Computed values

When Ti2TaGe2 (space group P4/mbm) is calculated with r²SCAN, the partial DOS of Ti 3d states at EF per eV and Ti atom is 0.67, the partial DOS of Ta 5d states at EF per eV and Ta atom is 0.55, the partial DOS of Ge 4s states at EF per eV and Ge atom is 0.005 and the partial DOS of Ge 4p states at EF per eV and Ge atom is 0.093. When AuSn (space group Fm-3m) is calculated with r²SCAN, the partial DOS of Au 5d states at EF per eV and Au atom is 0.088, the partial DOS of Sn 5s states at EF per eV and Sn atom is 0.069 and the partial DOS of Sn 5p states at EF per eV and Sn atom is 0.60. We ran r²SCAN on TiPd5Al2 (space group I4/mmm) and found that its partial DOS of Ti 3d states at EF per eV and Ti atom is 0.84, its partial DOS of Pd 4d states at EF per eV and Pd atom is 0.18 and its partial DOS of Al 3p states at EF per eV and Al atom is 0.34. We ran r²SCAN on Ti2Pt3Cu3 (space group R32) and found that its partial DOS of Ti 3d states at EF per eV and Ti atom is 0.67, its partial DOS of Pt 5d states at EF per eV and Pt atom is 0.22 and its partial DOS of Cu 3d states at EF per eV and Cu atom is 0.092. When MnIr3Ga2 (space group Cmmm) is calculated with r²SCAN, the partial DOS of Mn 3d states at EF per eV and Mn atom is 0.21, the partial DOS of Ir 5d states at EF per eV and Ir atom is 0.32, the partial DOS of Ga 4s states at EF per eV and Ga atom is 0.008 and the partial DOS of Ga 4p states at EF per eV and Ga atom is 0.072. When Hf6Fe5Ni (space group Immm) is calculated with r²SCAN, the partial DOS of Hf 5d states at EF per eV and Hf atom is 0.34, the partial DOS of Fe 3d states at EF per eV and Fe atom is 0.31 and the partial DOS of Ni 3d states at EF per eV and Ni atom is 0.38. We ran r²SCAN on BaAu2GaSn (space group P4/nmm) and found that its partial DOS of Ba 5d states at EF per eV and Ba atom is 0.66, its partial DOS of Au 5d states at EF per eV and Au atom is 0.11, its partial DOS of Ga 4s states at EF per eV and Ga atom is 0.068, its partial DOS of Ga 4p states at EF per eV and Ga atom is 0.92, its partial DOS of Sn 5s states at EF per eV and Sn atom is 0.090 and its partial DOS of Sn 5p states at EF per eV and Sn atom is 0.43. We ran r²SCAN on K3ScOs2O9 (space group P-3m1) and found that its partial DOS of Sc 3d states at EF per eV and Sc atom is 0.053, its partial DOS of Os 5d states at EF per eV and Os atom is 0.95 and its partial DOS of O 2p states at EF per eV and O atom is 0.21. We ran r²SCAN on PdAu2Ga3 (space group Pmc21) and found that its partial DOS of Pd 4d states at EF per eV and Pd atom is 0.13, its partial DOS of Au 5d states at EF per eV and Au atom is 0.062, its partial DOS of Ga 4s states at EF per eV and Ga atom is 0.068 and its partial DOS of Ga 4p states at EF per eV and Ga atom is 0.22. We ran r²SCAN on Ni2Cu3Al3 (space group P-62m) and found that its partial DOS of Ni 3d states at EF per eV and Ni atom is 0.41, its partial DOS of Cu 3d states at EF per eV and Cu atom is 0.080 and its partial DOS of Al 3p states at EF per eV and Al atom is 0.28. When Ba2CaPd4Sn3 (space group P-4m2) is calculated with r²SCAN, the partial DOS of Ba 5d states at EF per eV and Ba atom is 0.71, the partial DOS of Ca 3d states at EF per eV and Ca atom is 0.37, the partial DOS of Pd 4d states at EF per eV and Pd atom is 0.27, the partial DOS of Sn 5s states at EF per eV and Sn atom is 0.045 and the partial DOS of Sn 5p states at EF per eV and Sn atom is 0.83. We ran r²SCAN on Hf2Ni3CuIn2 (space group P3m1) and found that its partial DOS of Hf 5d states at EF per eV and Hf atom is 0.57, its partial DOS of Ni 3d states at EF per eV and Ni atom is 0.38, its partial DOS of Cu 3d states at EF per eV and Cu atom is 0.092, its partial DOS of In 5s states at EF per eV and In atom is 0.015 and its partial DOS of In 5p states at EF per eV and In atom is 0.34.